{"formula": "N1 Ta1", "sg": "P-62m", "case": "bound S–vacancy pair, with the vacancy on the Ta site,, lowest in energy of the symmetry-distinct Ta sites, S coordination: 1 Ta + 3 N", "xc": "DFT-r2SCAN", "lowest of the three local vibrational mode energies of S (host atoms fixed) [meV]": 21, "intermediate ħω of the three localized S modes in a rigid host lattice [meV]": 21, "highest S vibrational frequency ħω in the rigid-lattice approximation [meV]": 48}